compound, method, remark, result
amorphous Zr59Si41 oxide, r2SCAN+rVV10, a learned potential made the glass, ρ 4.08 g/cc
amorphous Te57Ge25In18, r2SCAN+rVV10, a learned potential made the glass, ρ 5.626 g/cc; elastic modulus 26.784 GPa; mean number of nearest neighbours 3.153; mean nearest-neighbour bond distance 2.798 Å; formation energy -0.113 eV atom⁻¹
amorphous Al81Si19 oxide, r2SCAN+rVV10, a learned potential made the glass, ρ 3.01 g/cc
amorphous Te47S35Ge18, r2SCAN+rVV10, a learned potential made the glass, ρ 4.428 g/cc; elastic modulus 19.757 GPa; mean number of nearest neighbours 2.397; mean nearest-neighbour bond distance 2.471 Å; formation energy -0.085 eV atom⁻¹
amorphous Al0.65Si0.35OxNy (N/(N+O) = 0.5), r2SCAN+rVV10, a learned potential made the glass, ρ 3.02 g/cc
amorphous Sn47Zr24Al17In12 oxide, r2SCAN+rVV10, a learned potential made the glass, ρ 5.867 g/cc; elastic modulus 130.663 GPa; average coordination number of the cations 5.802; mean nearest-neighbour bond distance 2.061 Å; formation energy -2.447 eV atom⁻¹
amorphous Fe91Ta9, r²SCAN, a learned potential made the glass; some cells are partly ordered, ρ 8.86 g/cc
amorphous Al72Hf28 oxide, r2SCAN+rVV10, a learned potential made the glass, ρ 5.448 g/cc; elastic modulus 164.414 GPa; average coordination number of the cations 5.167; mean nearest-neighbour bond distance 1.921 Å; formation energy -3.371 eV atom⁻¹
"amorphous SnO2-ZnO-HfO2 (27 mol% ZnO and 7 mol% HfO2, balance SnO2)", r2SCAN+rVV10, a learned potential made the glass, ρ 6.634 g/cc; elastic modulus 126.913 GPa; average coordination number of the cations 5.541; mean nearest-neighbour bond distance 2.059 Å; formation energy -1.871 eV atom⁻¹
"amorphous Al2O3-SiO2 (35.1 mol% Al2O3, balance SiO2)", r2SCAN+rVV10, a learned potential made the glass, ρ 2.641 g/cc; elastic modulus 93.564 GPa; average coordination number of the cations 4.183; mean nearest-neighbour bond distance 1.717 Å; formation energy -3.045 eV atom⁻¹
amorphous Te50Ge25Ag20Sb5, r2SCAN+rVV10, a learned potential made the glass, ρ 6.265 g/cc; elastic modulus 31.436 GPa; mean number of nearest neighbours 3.840; mean nearest-neighbour bond distance 2.796 Å; formation energy 0.024 eV atom⁻¹
amorphous Hf45Ba29Al19Ta7 oxide, r2SCAN+rVV10, a learned potential made the glass, ρ 6.953 g/cc; elastic modulus 92.823 GPa; average coordination number of the cations 6.149; mean nearest-neighbour bond distance 2.302 Å; formation energy -3.485 eV atom⁻¹
amorphous Si0.82B0.13Al0.05OxNy (N/(N+O) = 0.56), r2SCAN+rVV10, a learned potential made the glass, ρ 2.714 g/cc; elastic modulus 166.609 GPa; average coordination number of the cations 3.878; mean nearest-neighbour bond distance 1.681 Å; formation energy -1.766 eV atom⁻¹
amorphous Te51Se29Ge20, r2SCAN+rVV10, a learned potential made the glass, ρ 5.018 g/cc; elastic modulus 18.105 GPa; mean number of nearest neighbours 2.467; mean nearest-neighbour bond distance 2.578 Å; formation energy -0.024 eV atom⁻¹
amorphous Ge38In10Se52, r2SCAN+rVV10, a learned potential made the glass, ρ 5.040 g/cc; elastic modulus 33.084 GPa; mean number of nearest neighbours 3.067; mean nearest-neighbour bond distance 2.547 Å; formation energy -0.228 eV atom⁻¹
amorphous Ge34Sb12Te54, r2SCAN+rVV10, a learned potential made the glass, ρ 5.62 g/cc